Computed values

Compound, Symmetry, Method, Remark, Ratio of bulk modulus to shear modulus, Longitudinal sound velocity [km s⁻¹], Sound velocity vT (shear mode) [km s⁻¹], Debye-averaged speed of sound [km s⁻¹], Debye temperature (ΘD) [K], Minimum lattice contribution to the thermal conductivity [W/mK]
Y2FeIr2, #71, r²SCAN, "metallic, and in good metals electrons carry most of the heat", 3.25, 4.27, 2.00, 2.25, 247, 0.63
RbAlP2S7, #5, r²SCAN+rVV10, -, 1.70, 4.19, 2.41, 2.67, 277, 0.61
Sc2NiAu, #123, r²SCAN, "metallic, and in good metals electrons carry most of the heat", 2.94, 4.53, 2.19, 2.46, 283, 0.74
Mg2WO5, #63, r²SCAN, -, 2.12, 6.32, 3.40, 3.80, 494, 1.4
Ca2NiTaO6, #11, r²SCAN+U, -, 2.49, 6.39, 3.27, 3.66, 484, 1.4
Ba3SbO6, P21/c, r²SCAN, -, 3.17, 4.68, 2.20, 2.48, 284, 0.75
LaIrGa2Al4, #123, r²SCAN, "metallic, and in good metals electrons carry most of the heat", 1.60, 5.40, 3.15, 3.50, 392, 0.92
ScNiAl5, P4/mmm, r²SCAN, "metallic, and in good metals electrons carry most of the heat", 1.38, 7.69, 4.67, 5.16, 609, 1.5
strontium selenate, #141, r²SCAN, -, 3.15, 4.77, 2.25, 2.53, 302, 0.83
Ba3Y2O6, I4/mmm, r²SCAN, -, 2.43, 5.04, 2.60, 2.91, 327, 0.81
CaMnAs2O7, #14, r²SCAN+U, -, 2.25, 5.36, 2.83, 3.16, 392, 1.1
NbPd5As, #123, r²SCAN, "metallic, and in good metals electrons carry most of the heat", 3.83, 4.73, 2.08, 2.35, 278, 0.78